## shorted Hf<sub>0.5</sub>Zr<sub>0.5</sub>O<sub>2</sub>-based FeCAP (Pca21 phase, (111) orientation) with Rh(111) electrodes, 6 cation planes thick, ordered alloy, fcc Rh strained to fit the film, abrupt single-domain model, polarization counted from cubic fluorite, with 1/2 O removed for each outermost cation at its top interface, at the top electrode
PBEsol on r2SCAN+rVV10 geometries results
remark: the same calculation in r2SCAN+rVV10 missed its lab check; includes any change in the interface's bonding
change in the electron barrier on polarization switching (pointing away from the electrode minus toward it): -0.09 eV

## orthorhombic (Pca2_1) Hf<sub>0.5</sub>Zr<sub>0.5</sub>O<sub>2</sub>(001) ferroelectric capacitor with Ti-terminated TiN(111) electrodes at zero bias, 8 cation planes thick, ordered alloy, rock-salt TiN strained to fit the film, single domain, polarization counted from cubic fluorite, with Ge in place of all the outermost cations at its top interface, at the bottom electrode
spin-polarized r2SCAN+rVV10 on geometries relaxed without spin results
remark: the same calculation in r2SCAN+rVV10 missed its lab check; an interface reacted; includes any change in the interface's bonding
change in the electron barrier on polarization switching (pointing away from the electrode minus toward it): 0.54 eV